formula & symmetry & case & method & remark & result & measured \\
\hline
cubic Ru & #225 & substitutional Ir (Ir$_{\mathrm{Ru}}$), 1-in-27 replacement & SevenNet-l3i5 (machine-learned potential) & - & substitution energy E$_{sub}$ -0.27 eV & - \\
cubic ordered In$_{0.75}$Ga$_{0.25}$N & #215 & - & DFT-PBE & - & excess enthalpy over a mechanical mixture of F$\bar{4}$3m InN and F$\bar{4}$3m GaN 31.06 meV per atom & - \\
reidite (O$_{4}$SiZr) & #88 & (001) surface, 7.8 Å slab & DFT-PBE & - & ionisation energy 7.41 eV & - \\
trigonal ordered Si$_{0.5}$Ge$_{0.25}$Sn$_{0.25}$ & #156 & neutral Si vacancy (V$_{\mathrm{Si}}$) (next to 1 Si and 3 Sn), simulation box of 36 atoms & RPBE & - & density of states within about 0.4 eV of the Fermi energy 0.178 states/eV per atom & - \\
TiNiGe & Pnma & neutral Ni vacancy, 24-atom cell & DFT-PBEsol & - & mean radial displacement of the defect's first coordination shell (positive outward) -0.022 Å; max. displacement of host atoms 0.157 Å & - \\
3C-CSi (110) & - & H-terminated 9.2 Å slab & PBE0@PBE & - & ionisation energy 6.08 eV & - \\
CoNi2Al3 & P-3m1 & (10-10) surface, 10.5 Å film & DFT-PBEsol & - & E$_{surf}$ 2.25 J m-2 & - \\
Tl4O3 & P21/m & sheet, 1 layer & rev-vdW-DF2 & - & cleaving energy 0.31 J m-2 & - \\
orthorhombic CaZrO3 & Pnma & (100) surface, 5.8 Å film & DFT (LDA) & doubtful: it includes the strain energy of another functional's geometry & E$_{surf}$ 1.46 J m-2 & - \\
orthorhombic ordered W$_{0.75}$Mo$_{0.25}$S$_{2}$ & #44 & neutral S-on-W antisite defect (S$_{\mathrm{W}}$) (site 2 of 2), 24-atom supercell, elemental reference states & r²SCAN+rVV10 & doubtful: it includes the strain energy of another functional's geometry & energy of formation 6.21 eV & - \\
rhombohedral C$_{5}$Si$_{4}$Ti & #160 & Sb atom occupying a Si lattice site (Sb$_{\mathrm{Si}}$) (site 2 of 4), 1-in-16 replacement & DFT-r2SCAN & - & substitution energy E$_{sub}$ 3.54 eV & - \\
CoRh2O4 & Fd-3m & - & DFT (LDA) & - & net spin moment 0.43 μB/atom & - \\
monoclinic GeO$_{8}$Si$_{2}$Sn & #12 & neutral Ge-on-Si antisite defect (Ge$_{\mathrm{Si}}$), 36-atom supercell, elemental reference states & WC & doubtful: it includes the strain energy of another functional's geometry & energy of formation 3.37 eV & - \\
monoclinic ordered Ga$_{0.4}$In$_{0.6}$As & #8 & neutral Ga vacancy (V$_{\mathrm{Ga}}$) (site 1 of 2), simulation box of 40 atoms & DFT-r2SCAN & - & calculated E$_{gap}$ (HOMO-LUMO) 0.000 eV & - \\
cubic Sc & #225 & - & DFT-r2SCAN & - & density of states within about 0.4 eV of the Fermi energy 1.798 states/eV per atom; Hill shear modulus 18.88 GPa; Young's modulus (Voigt–Reuss–Hill average) 50.64 GPa; elastic stiffness coefficient c$_{11}$ 62.01 GPa; elastic stiffness coefficient c$_{12}$ 48.52 GPa; elastic stiffness coefficient c$_{44}$ 36.44 GPa & Sc (hexagonal, P63/mmc): shear modulus = 29.1 GPa; Sc (α, P63/mmc): Young's modulus = 74.4 GPa (300 K) \\
monoclinic HfN$_{2}$O$_{2}$W & #7 & - & DFT-PBEsol & - & E$_{f}$ -1.89 eV/atom & - \\
orthorhombic CoFe$_{2}$Pt (010) & #71 & 8.5 Å slab & PET-OMat-S (machine-learned potential) & - & E$_{surf}$ 1.89 J m-2 & - \\
tetragonal SiZr$_{2}$ (101) & #140 & 10.3 Å slab & DFT-PBE & doubtful: it includes the strain energy of another functional's geometry & E$_{surf}$ 1.97 J m-2 & - \\
monoclinic AuC$_{2}$CoSe$_{2}$ & #7 & - & r²SCAN+rVV10 & doubtful: it includes the strain energy of another functional's geometry & E$_{f}$ 0.76 eV/atom & - \\
tetragonal BeGeP$_{4}$SnZn (100) & #82 & 13.5 Å slab & revPBE & - & ionisation energy 4.75 eV & - \\
tetragonal HfO$_{16}$Si$_{4}$Sn$_{2}$W & #115 & - & PET-MAD-S 1.6 (machine-learned potential) & - & volume per atom 10.6 Å^3/atom & - \\
trigonal Mg$_{3}$P$_{2}$ (11$\bar{2}$0) & #164 & 12.4 Å slab & DFT-PBE & - & electron affinity χ 3.33 eV & - \\
Pd & Fm-3m & neutral N interstitial, 27-atom cell & LAK & doubtful & density of states within about 0.4 eV of the Fermi energy 1.239 states/eV per atom & - \\
monoclinic ordered Hg$_{0.8}$Zn$_{0.2}$Te & #8 & - & DFT-PBE & - & unit-cell edge length a 8.037 Å; length of lattice vector b 4.641 Å; cell parameter along the c axis 19.16 Å & - \\
trigonal Ge$_{5}$Si$_{6}$Sn & #156 & - & PET-OMat-S (machine-learned potential) & - & E$_{f}$ 0.06 eV/atom & - \\
monoclinic Al$_{6}$WZr & #12 & +1% (001) epitaxial strain, {101} in tetragonal indexing & DFT (LDA) & - & density of states within about 0.4 eV of the Fermi energy 0.330 states/eV per atom & - \\
tetragonal ordered ZnS$_{0.8}$Te$_{0.2}$ (100) & #119 & 7.8 Å slab & DFT-PBEsol & - & ionisation energy 5.05 eV & - \\
Sc3Al2N5 & C2/m & - & MACE-MPA-0 (machine-learned potential) & - & lowest zone-center optical phonon frequency (negative if imaginary) 129.2 cm⁻¹ & - \\
monoclinic NbO$_{10}$Ta$_{2}$V & #6 & - & PET-OMat-S (machine-learned potential) & - & frequency of the highest optical mode at Γ in the computed cell 856.8 cm⁻¹ & - \\
Nb4NiSn & P4/mcc & - & PW91 & doubtful: it includes the strain energy of another functional's geometry & E$_{f}$ 0.02 eV/atom & - \\
NaLi3Nb4O12 & R3 & - & DFT-PBE & - & E$_{f}$ -2.58 eV/atom & - \\
B2 CoFe (110) & - & 7.9 Å slab & DFT-PBEsol & - & E$_{surf}$ 2.66 J m-2 & - \\